r2SCAN with semicore states run on amorphous InGaZnO4 of low density (5.53 g/cm³), O atom (bonded to 1 In and 2 Ga at 1.87 to 2.11 Å), defect-free, quenched sample 7 (remark: such values missed their lab check; a learned potential made the glass) finished: oxygen-17 quadrupolar coupling C_Q = 5.99 MHz